chlorine interstitial (Cl_i) in amorphous InGaZnO4, at a site where it rests at charge -1 as a chloride ion, with Cl bonded to Ga at 2.50 Å, In at 2.66 Å, Zn at 2.77 Å, In at 2.96 Å, Fermi level at the conduction band minimum, against ½Cl2 | HSE06 (relaxed in HSE06) (remark: a learned potential made the glass; not checked against measurements; one site in one model) | energy required to form the defect in charge state -1 -0.77 eV
SiMe3Cl adsorbed on amorphous SiO2 with 4.1 Si-CH3 per nm², molecular adsorption, coverage 0.69 nm⁻² | ωB97M-V//r²SCAN+rVV10 (remark: not checked against measurements; one small patch, and a learned potential made the glass) | energy of adsorption, negative when adsorption is favorable -0.50 eV